YbH₂O₂Cl (P2₁/m), (010)-oriented surface, 7.0-Å-thick slab by HSE06 (remark: 4f levels left out) -> VBM depth below vacuum 8.13 eV
LaPt₆Ge₃Si (P-6m2), nickel dopant on a platinum site (Ni_Pt) (11-fold site), 1 of 18 replaced by HSE06 -> substitution energy E_sub 0.62 eV
Mo3Al2C (P4132), Tl substituting for Al, 1 in 8 by SCAN -> near-Fermi-level density of states (DOS, window half-width ≈ 0.4 eV) 0.616 states/eV per atom
L12 YbIn₃, (111)-oriented surface, 10.5-Å-thick slab by SevenNet-0 (machine-learned potential) -> γ_surf 0.47 J m⁻²
LiC₂HO₂ (P-1), (010)-oriented surface, 9.4-Å-thick slab by HISS -> CBM depth below vacuum 2.55 eV
titanium molybdenum nitride (TiMoN) (P4/nmm) by PBEsol -> softest optical mode frequency at q = 0 (negative if unstable) 135.3 cm^-1
Zn₂GeSiN₄ (I-42m), neutral silicon-on-germanium antisite (Si_Ge), supercell size: 40 atoms by HSE06 -> mean outward relaxation of the nearest neighbours around the defect -0.100 Å, max. displacement of host atoms 0.100 Å
Ag₂Ge₄As₃P₃ (P1) by SevenNet-0 (machine-learned potential) -> polycrystalline shear wave velocity 1.565 km s⁻¹, Debye temperature Θ_D from the average sound velocity 185.6 K
FePt₄ intermetallic (R-3m), (10-11)-oriented surface, 7.1-Å-thick slab by r2SCAN -> ⟨d_NN⟩ 2.597 Å, distance between the top and bottom atomic planes of the slab 6.656 Å, closest atom–atom distance 2.532 Å
In₇GaTe₃Se₅ (P3m1) by r²SCAN+D3(BJ) -> theoretical widest band gap in the vicinity of the Fermi level 0.397 eV, theoretical energy gap between occupied and unoccupied states 0.397 eV
lithium iron aluminum oxide (LiFeAl₂O₆) (C2/m) by WC (remark: not the ground state) -> largest local spin magnetic moment μ_spin 2.332 Bohr magnetons
tantalum tungsten molybdenum selenide (TaWMo₂Se₈) (Imm2), aluminum dopant on a molybdenum site (Al_Mo), 1 of 4 replaced by rev-vdW-DF2 (remark: doubtful: the cells may differ in a second way, such as a distortion that only some of them made, so their differences needn't come from the stated change) -> near-Fermi-level density of states (DOS, window half-width ≈ 0.4 eV) 0.523 states/eV per atom
Ag3Al5 (Cm), (010) surface, 4.4 Å film by r2SCAN -> γ_surf 0.98 J m⁻²
D022 VAl3 (I4/mmm), Hg substituting for Al (site 2 of 2), 1 in 27 by PBEsol -> substitution energy E_sub 0.97 eV
barium nickel oxide (Ba₂NiO₄) (I4/mmm), neutral nickel monovacancy (V_Ni), supercell size: 35 atoms by PBEsol+DMFT -> largest screened d-shell local moment in the paramagnetic phase 0.009 Bohr magnetons, largest instantaneous d-shell magnetic moment 1.173 Bohr magnetons
Au₅Cu₄ intermetallic, (001) slab, ~7 Å thick, outermost Au replaced by Zn by LDA -> work function 3.86 eV
RaCd2As2 (P-3m1) by HSE06 -> lattice parameter a 4.578 Å, unit cell dimension c 7.925 Å, calculated density 6.935 g/cm3, ⟨d_NN⟩ 2.893 Å, closest atom–atom distance 2.766 Å
Ba₂HfOS₃ (Immm), (010)-oriented surface, 12.4-Å-thick slab by LDA -> CBM depth below vacuum 3.19 eV
Ba₂Pd₄As₃Bi (C222), copper dopant on a palladium site (Cu_Pd) (site 2 of 3), 1 of 12 replaced by HISS -> near-Fermi-level density of states (DOS, window half-width ≈ 0.4 eV) 0.398 states/eV per atom
calcium yttrium telluride (CaY₂Te₃) (Immm) by PBEsol -> near-Fermi-level density of states (DOS, window half-width ≈ 0.2 eV) 0.448 states/eV per atom
tungsten ruthenium silicide (WRu₃Si₂) (P4/mmm), (110)-oriented surface, 8.1-Å-thick slab by HSE06 (remark: doubtful) -> near-Fermi-level density of states (DOS, window half-width ≈ 0.2 eV) 0.262 states/eV per atom
LaAu₂AgAl₂ intermetallic (P-3m1), neutral gold-on-aluminum antisite (Au_Al), supercell size: 24 atoms by PBEsol (remark: doubtful: it relaxed to a cell whose proportions differ from the given one's by over 8%) -> near-Fermi-level density of states (DOS, window half-width ≈ 0.4 eV) 0.489 states/eV per atom
barium osmium bismuth oxide (BaOsBiO₆) (P312), neutral interstitial bismuth (Biᵢ), supercell size: 27 atoms by HSE06 -> near-Fermi-level density of states (DOS, window half-width ≈ 0.4 eV) 0.011 states/eV per atom, cell spin magnetic moment 6 Bohr magnetons, largest local spin magnetic moment μ_spin 1.376 Bohr magnetons
V8W5 (R-3m), neutral W vacancy (15-fold site), 52-atom cell by HSE06 -> near-Fermi-level density of states (DOS, window half-width ≈ 0.4 eV) 0.584 states/eV per atom